ZrPtCu2 (space group Cmcm) | rSCAN | density of states within about 0.2 eV of the Fermi level: 0.511 states/eV per atom
Ta4W (space group R-3m), -4.5% uniaxial deformation along [11-20] | AM05 | density of states within about 0.2 eV of the Fermi level: 1.049 states/eV per atom
Y2ScCu3O6 (space group C2/m) | DFT (LDA) (remark: doubtful: it includes the strain energy of another functional's geometry) | formation energy: -2.66 eV per atom
Zn2Ge3O8 (space group C2/m) | DFT-r2SCAN | mean distance from Ge to its 6 nearest neighbours: 1.903 Å
Cd2ScPd2 (space group C2/m) | DFT (LDA) | volume: 16.8 Å³ per atom
WRhPt (space group Imm2) | DFT-r2SCAN | volume: 14.7 Å³ per atom
ZrSn2S4Se2 (space group P3m1), +1.5% uniaxial deformation along [11-20] | rVV10 | computed smallest direct gap: 0.950 eV
CaC2 (space group P4_2/mnm) | GW (G0W0 from r2SCAN) | computed smallest direct gap: 4.840 eV
Hf2SnAs3 (space group P-4m2) | DFT-PBEsol | resistivity times mean free path, ρλ (in the basal plane): 16.94 10⁻¹⁶ Ω m² | resistivity times mean free path, ρλ (along c): 40.04 10⁻¹⁶ Ω m² | Poisson's ratio (Hill average): 0.303 | longitudinal speed of sound in a polycrystal: 4.307 km/s | transverse speed of sound in a polycrystal: 2.289 km/s | elastic Debye temperature: 282.4 K
ordered Na2AuP0.5Sb0.5 (space group Amm2) | DFT-PBEsol | formation energy: -0.43 eV per atom
CaZn2O3 (space group P6_3mc) | DFT-r2SCAN | formation energy: -2.01 eV per atom
Ta2CoAl3 (space group R-3m) | mBEEF | density of states within about 0.2 eV of the Fermi level: 0.735 states/eV per atom
Cd3Zn3S5Se (space group P3m1) | DFT-r2SCAN | lattice constant a: 4.003 Å | lattice constant c: 19.82 Å | density: 4.664 g/cm³ | mean distance to the nearest neighbour: 2.395 Å
scheelite-type YVO4, -2% (100) biaxial strain | HSE06+BSE | binding energy of the lowest direct exciton: 0.910 eV | energy of the lowest bright exciton: 3.716 eV | refractive index at 589 nm with excitons: 2.288; vs experimental value: unstrained YVO4 (zircon type, I41/amd): refractive index = 1.98 (at 589 nm, synthetic)
Y2Se3 (space group R-3c), fixed Sc2Se3 cell | DFT-r2SCAN (remark: without LO-TO splitting) | highest zone-center phonon: 275 cm⁻¹
YGa (space group Cmcm) | DFT (LDA) | density of states within about 0.2 eV of the Fermi level: 0.883 states/eV per atom | mean Fermi velocity: 2.878 10⁵ m/s
CsRb2GaF6 (space group P-1) | DFT-PBEsol | shear modulus (Hill average): 7.48 GPa | Young's modulus (Hill average): 20.81 GPa | highest zone-centre vibration of the computed cell: 498.8 cm⁻¹ | energy of mixing from Rb3GaF6 and Cs3GaF6 in the P-1 structure: 16.71 meV/atom | Poisson's ratio (Hill average): 0.391 | longitudinal speed of sound in a polycrystal: 3.155 km/s
RbLiZnSe2 (space group I-4m2) | DFT-PBEsol | volume: 23.5 Å³ per atom
Rb2AuBr (space group Cmcm) | DFT-r2SCAN | volume: 39.2 Å³ per atom
La2Ir2GeSi (space group P4mm) | DFT-r2SCAN | volume: 22.2 Å³ per atom
Zr2CO (space group P4mm) | DFT (LDA) (remark: doubtful: it includes the strain energy of another functional's geometry) | formation energy: -2.03 eV per atom
Ga2AlPSb2 (space group I-4m2) | PBEsol on HSE06 bands + SOC | electron mobility at 300 K (mean over directions): 706.3 cm²/(V s) | electron mobility at 300 K (in the basal plane): 769.1 cm²/(V s) | electron mobility at 300 K (along c): 580.6 cm²/(V s) | hole mobility at 300 K (mean over directions): 1100 cm²/(V s) | hole mobility at 300 K (in the basal plane): 1321 cm²/(V s) | hole mobility at 300 K (along c): 659.7 cm²/(V s)
vulcanite CuTe (space group Pmmn), +4.5% biaxial strain in the (001) plane | optPBE-vdW | computed band gap: 0.00 eV
BaAg2GaGe (space group I4mm) | DFT-HSE06 | computed band gap: 0.00 eV
ZrTaSe2Te2 (space group P3m1), fixed ZrPtSe2Te2 cell | DFT (LDA) | density of states within about 0.2 eV of the Fermi level: 0.584 states/eV per atom
RbTaF6 (space group Fm-3m), +2% uniaxial deformation along [111] | vdW-DF-C09 | energy relative to the unstrained cell: -0.053 meV/atom | uniaxial stress, positive in tension: -0.018 GPa
Y4TiAl5 (space group P4/mmm) | r2SCAN+rVV10 | volume: 21.7 Å³ per atom
La3In2Al (space group P-3m1) | r2SCAN+SOC | formation energy: -0.55 eV per atom
Rb3K2AgBiSb (space group R3m) | DFT-PBEsol | transverse speed of sound in a polycrystal: 1.289 km/s | elastic Debye temperature: 126.4 K
cristobalite-type PNO (space group I2_12_12_1) | DFT-r2SCAN | longest distance from O to its first shell of neighbours: 1.592 Å
SrMg5Te6 (space group C2/m) | DFT-r2SCAN | lowest optical phonon at the zone centre (negative if imaginary): 53.21 cm⁻¹
Sc2In3AlN6 (space group C2/m) | PET-OMAD-S (machine-learned potential) | bulk modulus: 191 GPa